Simulation summary

With HSE06 on r2SCAN geometries, we obtain for an O atom (bonded to 3 Ga at 1.80 to 2.01 Å) in amorphous oxide of In and Ga in the atomic ratio 1:5 (defect-free, melt-quenched sample 5) (remark: such values missed their lab check; a learned potential made the glass) a ¹⁷O quadrupolar coupling constant C_Q of 5.63 MHz.
With TASK on r2SCAN geometries, we obtain for Sn-substituted Si3Ge (P-4m2, 0.521% of Si atoms replaced, dopant density 1.9×10²⁰ cm⁻³) (ordered alloy host, neutral dopants in a periodic supercell, site with 2 Si and 2 Ge neighbors, lattice fixed at undoped r2SCAN values, C_2v site, without spin-orbit coupling) (remark: not checked against measurements; another form is close in energy, and other methods may prefer it) a dopant scattering strength for electrons 0.20 eV from the band edge at scattering vector 0.40 Å⁻¹, as rms matrix element times cell volume of 16 eV Å³.
Calculations on an O atom (bonded to 4 In and 1 Zn; to 3 In and 1 Zn without the defect; 2.56 Å from the defect) at an O vacancy holding one H (charge +1; as H on metal; the missing O was bonded to 2 In and 2 Zn; nearest metals In at 1.8 Å, In at 2.1 Å, Zn at 2.4 Å, Zn at 2.7 Å and Zn at 2.9 Å) in amorphous multicomponent oxide with In, Ga and Zn cations in a mole ratio of 5:1:6 with LAK on r2SCAN geometries (remark: such values missed their lab check; a learned potential made the glass; includes a lasting rearrangement of the glass) yield a ¹⁷O quadrupolar coupling constant C_Q of 1.25 MHz.
Calculations on a Si dangling bond (backed by two Si and one O) near the interface of HfSiO4 on Si(001) (0.6 Å into the Si from interface 2, the lower (001) face of Si against HfSiO4, total charge 0, reaction: Si• + HCl → Si-Cl + H) with HSE06 (remark: one path at one site in one model; the released atom ends up bonded, not free; an end point may not be fully relaxed; the path dips below its end; not checked against measurements) yield a reaction energy, ΔE of -0.27 eV.
Calculations on an As dangling bond (backed by two Ga and one As) with S in place of the As near the interface of Al2O3 on As-terminated GaAs(001) (in GaAs, 1.2 Å from the lower As-terminated GaAs(001)/Al2O3 interface (no. 2)) with HISS (remark: one site in one model; shallow levels aren't counted) yield a most stable defect charge state with the Fermi energy at the valence-band maximum of GaAs of 0.00 e and a charge state with the lowest formation energy for E_F at the CBM of GaAs of -2 e.
With r2SCAN on r2SCAN+rVV10 geometries, we obtain for a C atom (bonded to 2 H, C and Al; one of 3 alike) of intact adsorbed Al(iBu)3 on hydroxyl-covered (0001) face of alpha-Al2O3 bearing 15.3 bridged OH groups per square nanometre (adsorption density 0.73 nm⁻²) an atoms-in-molecules (AIM) charge on C in the ground state of -0.66 e, a Bader charge of C with the core hole (hole charge included) of -1.32 e, a core-hole-induced increase in the adsorbate's Bader electron count (overestimates CT) of 0.09 and an initial-state ΔBE(C 1s) range across like atoms (max − min) of 0.16 eV.
Calculations on C at the Σ17 (530)[001] symmetric tilt grain boundary in bcc W (interstitial, 3.42 solute atoms per nm²) with PBEsol + Landauer transport (remark: the same calculation in r2SCAN missed its lab check on pure metals' clean boundaries; the solute changed the boundary's structure; may not be converged) yield an increase in resistance-area product over the clean boundary of -0.19 fΩ m², a resistance-area product of 1.20 fΩ m², an average electron reflection coefficient of 52.6 % and a Landauer conductance per unit area of 0.4373 ×10¹⁵ S/m².
With HSE06 on r2SCAN+rVV10 geometries, we obtain for Ba-doped m-Hf0.5Zr0.5O2 (P21/c), 3.12 cat% Ba, with 1.56% compensating O vacancies (lattice-matched to the polar phase's (001) plane under -1% biaxial strain, own minimum-energy orientation, cation disorder from a single Zr16Hf15BaO63 SQS) (remark: not checked against measurements) a top of the occupied states relative to that of the polar orthorhombic Pca2_1 film, anion-aligned of 0.00 eV and a CBM relative to the polar Pca21 film's CBM, anion-aligned of -0.06 eV.
With LDA + Kubo-Greenwood on PBEsol geometries, we obtain for randomly distributed N interstitials in cubic Mo3Si (Pm-3n, no. 223) (defect-to-lattice-site ratio 6.2:100, frozen ions, orientationally averaged) (remark: not checked against measurements) a residual electrical resistivity of 70.2 μΩ-cm and a ratio of residual resistivity ρ_0 to defect content of 11 μΩ cm per % of sites.
With LAK on r2SCAN geometries, we obtain for an O atom (bonded to 4 In; 3.49 Å from the defect) at interstitial H (charge +1; as a hydroxyl; nearest metals Zn at 2.5 Å, Zn at 2.5 Å, In at 2.7 Å, In at 2.7 Å and In at 2.8 Å) in amorphous oxide of In and Zn in the atomic ratio 5:1 (remark: such values missed their lab check; a learned potential made the glass) a ¹⁷O quadrupolar coupling constant C_Q of 2.06 MHz.
With RPBE on r2SCAN geometries, we obtain for one impact of a neutral 15 eV Ar atom on GaN(0001) surface with Cl at three-quarter coverage with respect to the top Ga layer (0° incidence, aimed 0.1 Å from the midpoint of the widest opening between the uppermost atoms, line of flight 0.89 Å from a Ga atom lying 0.1 Å beneath the top and 0.96 Å from a N atom lying 0.7 Å beneath the top, T_slab = 0 K, at the force maximum on the projectile) (remark: not checked against measurements; one trajectory, not a mean) a potential energy relative to the slab at rest and the projectile at infinity of 9.15 eV.
Calculations on the reaction ScCp3(g) + 3 Al(C2H5)3(g) → Al3Sc(s) + 3 CpH(g) + 9 C2H4(g) + 3 H2(g) with CCSD(T) with measured sublimation enthalpies and rev-vdW-DF2's formation energy of the solid yield a ΔH(298 K) of reaction of 8.59 eV.
Calculations on the pre-reactive complex for gas-phase oxygen atom transfer, CuI + N2O -> CuOI + N2 (spin multiplicity 1) with PW6B95-D3(BJ)//ωB97X-D3(BJ) (remark: not checked against measurements) yield a ΔH(298 K) relative to separated reactants of -76.2 kJ mol⁻¹.
With r2SCAN+rVV10, we obtain for a free-standing (010) film of 6 cation layers cut from polar orthorhombic (Pca21) Hf0.5Zr0.5O2 (polar axis c, Hf and Zr in alternate planes, at +3% biaxial strain, bare) (remark: not checked against measurements; it may have no barrier to the lower form; only metastable) a σ_surf along the 5.21 Å cell vector (tension-positive convention) of -2.54 N/m, a surface stress ⊥ 5.21 Å cell edge (+ tensile, − compressive) of 1.69 N/m and a magnitude of the surface shear stress along the 5.21 Å cell edge of 0.02 N/m.
Calculations on the C_i defect in inverse spinel SnZn2O4 (P4_122, no. 91) with r2SCAN with HSE06 band edges (remark: a further charge may be stable; a lower state may be missing) yield a maximum stable charge state, q_max of 4 e and a lowest stable charge state of 0.00 e.
Calculations on an ordered monolayer of the amine C12H27N (R-NH2 → RNH2*, R = dodecyl) on bare Nb(110) surface with BEEF-vdW on rev-vdW-DF2 geometries (remark: not checked against measurements; a small difference, which magnifies errors) yield a ΔE per added molecule (3.72 → 4.34 molecules/nm², ΔE < 0 favorable) of -2.0 eV and a ΔE per added molecule (4.34 → 5.21 molecules/nm², ΔE < 0 favorable) of -0.5 eV.
Calculations on the Bi_Cd defect in wurtzite CdS (P6_3mc, no. 186) with r2SCAN+rVV10 with HSE06 band edges (remark: a further charge may be stable) yield a maximum stable charge state, q_max of 1 e and a lowest stable charge state of 0.00 e.
Calculations on an M-phase (P21/c) Hf0.5Zr0.5O2 (111) film with 6 layers of metal ions and vacuum on both sides (plane-by-plane Hf–Zr alternation, no passivation, Sr_Hf ×1 and V_O ×1 per 49 Å², dopants in the second cation plane) with one-shot HSE06 on r2SCAN+rVV10 orbitals and geometries (remark: not checked against measurements; the k-mesh can miss a band edge) yield an ionization energy (IE) on the side nearer the dopant atoms of 7.33 eV, a VBM depth below the far-side vacuum level of 7.68 eV, an electron affinity (E_vac − E_C), near-dopant face of 2.25 eV, a surface electron affinity on the side of the slab furthest from the dopant atoms of 2.60 eV and a calculated energy gap (counting any surface states) of 5.1 eV.
With DD-PBE0 on HSE06 geometries, we obtain for the (Mg_Zr + H_i) complex in monoclinic ZrO2 (P2_1/c, no. 14) (charge 0, spin 1/2, about C1 symmetry, nucleus: O with 3 Zr at 2.08 to 2.17 Å and 1 O at 2.35 Å, 2.35 Å from the atom with the most spin) (remark: this charge is never the stable one) an isotropic part of the ¹⁷O hyperfine tensor of -38.0 MHz, an anisotropic ¹⁷O hyperfine coupling constant b (A∥ = a + 2b) of -38.2 MHz, a ¹⁷O quadrupole coupling constant of -3.42 MHz and a N↑ − N↓ in the atom's Voronoi cell of 0.233 electrons.
With HISS, we obtain for the (Ba_Hf + F_O) complex in monoclinic HfO2 (P2_1/c, no. 14) (O site, CN = 3 (Hf), d_avg = 2.08 Å, M = 1 μB (q = +2), 0 μB (q = +1)) (remark: such values missed their lab check) a vertical emission energy for radiative capture of an electron by the defect in charge state +2 of 3.96 eV.
Calculations on an In atom (bonded to 6 O; 3.16 Å from the defect) at interstitial H (charge -1; as H on metal; nearest metals Ga at 1.6 Å, Zn at 1.8 Å, Ga at 3.1 Å, In at 3.2 Å and Ga at 3.3 Å) in amorphous multicomponent oxide with In, Ga and Zn cations in a mole ratio of 1:3:2 with r²SCAN (remark: not checked against measurements; a learned potential made the glass; usually not the lowest form at this charge; without the cell's charged background, about 0.2 eV higher per unit of positive charge; with the core hole its sign may differ) yield an initial-state In 1s binding energy relative to the average for indium in the defect-free film of 0.20 eV and an In 1s binding energy shift without final-state effects, relative to the same atom in the absence of the defect of 0.15 eV.
With r2SCAN on r2SCAN+rVV10 geometries, we obtain for the reaction B-C + CH3OH → B-OCH3 + H-C of one molecule with one B-C bond in amorphous SiBCN with 8% H (modelled as Si28B24N54C8H10) (at one 1.53 Å bond picked for a low transition state, with the attacked B bonded to 2 N and 1 C, and the leaving C to 2 B and 2 Si at angles of 86°, 113° and 129° to the bond) (remark: not checked against measurements; the glass is a bond-switching model; this glass's gap and easiest reactions may be those of defects) a pre-reaction complex (PRC) formation energy from the free gas molecule and the empty glass host of -0.07 eV.
Calculations on the Be_Si defect in 4H-SiC (P6_3mc, no. 186) (4H polytype, charge -1, spin 1/2, on the hexagonal site of Si, about Cs symmetry, nucleus: C with 3 Si at 1.85 to 1.86 Å, with the most spin) with r2SCAN on HSE06 geometries yield a N↑ − N↓ in the atom's Voronoi cell of 0.551 electrons.
Calculations on an In atom (bonded to 6 O; 2.45 Å from the defect) at interstitial H (charge +1; as a hydroxyl; nearest metals Zn at 2.4 Å, Ga at 2.4 Å, In at 2.4 Å, Zn at 2.6 Å and In at 2.7 Å) in amorphous multicomponent oxide with In, Ga and Zn cations in a mole ratio of 2:1:3 with r²SCAN (remark: not checked against measurements; a learned potential made the glass; includes a lasting rearrangement of the glass; without the cell's charged background, about 0.2 eV higher per unit of positive charge; with the core hole its sign may differ) yield an initial-state In 1s binding energy relative to the average for indium in the defect-free film of -0.11 eV and an In 1s binding energy shift without final-state effects, relative to the same atom in the absence of the defect of 0.14 eV.